Simulation summary

Compound	Space group	Case	Functional	Quadrupole coupling eQVzz/h of ⁶⁹Ga [MHz]	Net spin on the atom (in its Voronoi cell) [electrons]
wurtzite GaN	P63mc	Fe on Ga's site next to S on N's site, charge +1, spin 5/2, about C3v symmetry, nucleus: Ga with 3 N at 1.91 Å and 1 S at 2.26 Å, 3.75 Å from the atom with the most spin, mean of 3 alike	DD-PBE0 on HSE06 geometries	42.1	0.007
β-Ga2O3	C2/m	Be on Ga's site, charge 0, spin 1/2, on the Ga site with 4 O at a mean 1.84 Å, about Cs symmetry, nucleus: Ga with 6 O at 1.92 to 2.09 Å, 2.09 Å from the atom with the most spin, mean of 2 alike	DD-PBE0 on HSE06 geometries	20.5	-0.006